DFT results

With r2SCAN-L, we obtain for ScPd2Pb (Fm-3m) an average DOS within approximately ±0.2 eV of the Fermi level of 0.500 states/eV per atom and a ⟨v_F⟩ of 5.371 10⁵ m/s.
With DFT-PBEsol, we obtain for a (112̄0)-oriented surface of Cu2 Ta1 (P6/mmm, #191) (d_slab = 8.4 Å) an average DOS within approximately ±0.2 eV of the Fermi level of 0.877 states/eV per atom.
With r2SCAN+SOC, we obtain for Sb4 Sc5 Se1 (Immm, #71) an average DOS within approximately ±0.2 eV of the Fermi level of 0.261 states/eV per atom.
With vdW-DF3-opt2, we obtain for a (100)-oriented surface of Mo3 Ta1 (C2/m, #12) (d_slab = 7.9 Å) an average DOS within approximately ±0.2 eV of the Fermi level of 0.953 states/eV per atom.
Calculations on the (110) surface of RuIr8 (I4/mmm) (17.2 Å film) with DFT-HSE06 yield an average DOS within approximately ±0.2 eV of the Fermi level of 0.686 states/eV per atom.
Calculations on the (100) surface of Au3GaSn (P21/m) (10.9 Å film) with DFT-PBEsol yield an average DOS within approximately ±0.2 eV of the Fermi level of 0.299 states/eV per atom.
Calculations on L12 CoPt₃ with SCAN+rVV10 (remark: doubtful: the run may have ended in a false, metastable or unconverged electronic or spin state) yield an average DOS within approximately ±0.2 eV of the Fermi level of 1.375 states/eV per atom, a ⟨v_F⟩ of 3.241 10⁵ m/s, a spin polarization near E_F of -51.87 % and a largest local spin magnetic moment μ_spin of 2.282 μ_B. Measurements on it find an ordered moment of 1.64 μB (L1_2 ordered, for Co, bulk, chemically ordered, polarized neutron scattering).
Calculations on a (100)-oriented surface of Ca1 N1 Ni1 P1 (P4/nmm, #129) (d_slab = 7.2 Å) with DFT-PBEsol yield an average DOS within approximately ±0.2 eV of the Fermi level of 0.435 states/eV per atom.